{"formula": "CoCl2(10-14) with one added CoCl2 unit", "case": "added Co atom (originally bonded to 4 Cl) carrying 2 OCH3 (the surface has 2 Cl fewer), 1.49 nm² cell", "xc": "r2SCAN+rVV10", "QTAIM charge of the Co atom [e]": 1.20, "total Bader charge on the ligands [e]": -1.19, "outward shift of the Co atom [Å]": 0.52, "bond length from the Co atom to its nearest bonded surface atom [Å]": 2.15, "number of surface atoms still bonded to the Co atom": 1}
{"formula": "amorphous In-Ga-Zn oxide (In:Ga:Zn = 3:1:2)", "case": "In atom (with a share of the trapped electrons; neighbours O at 2.18, 2.25, 2.26, 2.36 and 2.43 Å; nearest metal Zn at 2.84 Å; 1.83 Å from the defect) at an O vacancy (charge 0; the missing O was bonded to 1 In and 2 Zn; nearest metals Zn at 1.7 Å, Zn at 1.8 Å, In at 1.8 Å, In at 3.2 Å and Ga at 3.5 Å)", "xc": "r²SCAN", "remark": "not checked against measurements; a learned potential made the glass; with the core hole its sign may differ", "initial-state chemical shift of the In 1s binding energy from its mean in the defect-free film [eV]": 0.54, "initial-state chemical shift of the In 1s XPS binding energy from the same atom's defect-free value [eV]": 0.63}